{"formula": "CdHNO4", "sg": "P21/c, monoclinic", "xc": "r²SCAN", "volume [Å³ per atom]": 11.2}
{"formula": "Sc-Ru-Cu compound Sc2RuCu", "sg": "P4/mmm, tetragonal", "xc": "r²SCAN", "unscreened plasma energy of free electrons [eV]": 5.41, "least unscreened plasma energy over polarisations [eV]": 5.30, "lowest plasmon [eV]": 12.73, "sunlight absorbed by an opaque piece [%]": 42, "daylight through a 10 nm film [%]": 30, "width of hyperbolic range [eV]": 0.00}
{"formula": "strontium manganese copper germanide Sr2MnCu3Ge4", "sg": "P-4m2, tetragonal", "xc": "r²SCAN", "nearest neighbours (Cu–Ge) [Å]": 2.51, "nearest neighbours (Mn–Ge) [Å]": 2.53, "nearest neighbours (Sr–Cu) [Å]": 3.26}
{"formula": "ZrCu4Zn4", "sg": "I4/mmm", "xc": "r²SCAN", "unscreened plasma energy of free electrons [eV]": 5.51, "least unscreened plasma energy over polarisations [eV]": 4.27, "lowest plasmon [eV]": 13.84, "plasmonic quality −ε1/ε2 at 633 nm": 0.18, "sunlight absorbed by an opaque piece [%]": 35, "daylight through a 10 nm film [%]": 20}
{"formula": "F3O3V2", "sg": "P1, triclinic", "xc": "HSE", "calculated least direct gap [eV]": 2.86}
{"formula": "BaF10S2", "sg": "C2/c, monoclinic", "xc": "r2SCAN+rVV10", "mean Bader basin volume (Ba) [Å³]": 23.4, "mean Bader basin volume (S) [Å³]": 10.3, "mean Bader basin volume (F) [Å³]": 13.8}
{"formula": "indium hafnium fluoride In2HfF6", "sg": "P-3m1, trigonal", "xc": "r2SCAN+rVV10", "field gradient Vzz (In) [×10²¹ V/m²]": -4.14, "field gradient's asymmetry (In)": 0.00, "quadrupole coupling size (In) [MHz]": 77.3, "highest NQR line (In) [MHz]": 12.9, "field gradient Vzz (Hf) [×10²¹ V/m²]": 3.39, "field gradient's asymmetry (Hf)": 0.00}
{"formula": "barium tin antimonide Ba3Sn2Sb4", "sg": "C2/c, monoclinic", "xc": "r2SCAN+rVV10 shifted to the HSE06 gap", "refractive index at long wavelengths": 3.45, "electronic permittivity": 11.9, "refractive index at 589 nm": 3.71, "birefringence at long wavelengths": 0.303, "birefringence at 589 nm": 0.883, "onset of direct absorption at 1 per μm [eV]": 1.09}